Computed values

hexagonal B6 Mo2 Ta1 (P6/mmm, hexagonal) by revTPSS => calculated bandgap energy 0.00 eV
tetragonal Ag1 B2 Na1 Se4 (I422, tetragonal), at p = 4 GPa by HSE06@PBE => calculated bandgap energy 1.73 eV
monoclinic Fe1 O6 Pb2 Ta1 (C2/m, monoclinic) by DFT-PBEsol => calculated bandgap energy 0.16 eV
trigonal Hf1 O8 Ti3 (P3m1, trigonal) by GFN1-xTB (tight binding) => calculated bandgap energy 3.07 eV
tetragonal Ga1 N3 Sc2 (P4/mmm, tetragonal) by HSEsol => calculated bandgap energy 1.18 eV
orthorhombic titanium orthosilicate (Cmmm, orthorhombic) by DFT-HSE06 => calculated bandgap energy 2.49 eV
trigonal Nb1 Se2 Te2 W1 (P3m1, trigonal) by optB88-vdW => calculated bandgap energy 0.00 eV
tetragonal lead titanate (P4mm, tetragonal), (110) plane strained biaxially by +2%, remaining dimensions unchanged by mBJ => calculated bandgap energy 2.67 eV
monoclinic HZO (P2$_1$, monoclinic), -3.6% (001) biaxial strain by DFT-PBEsol => calculated bandgap energy 3.89 eV
cubic Ag1 Cd1 Mg2 (Fm$\bar{3}$m, cubic), under uniaxial strain of -2% in the [111] direction by PBE+D4 => calculated bandgap energy 0.00 eV
orthorhombic Ca1 Hf1 O2 Se1 (Amm2, orthorhombic), at p = 10 GPa by PBE0@PBE => calculated bandgap energy 4.50 eV
trigonal Cd6 S1 Se3 Te2 (P3m1, trigonal) by HSEsol => calculated bandgap energy 0.80 eV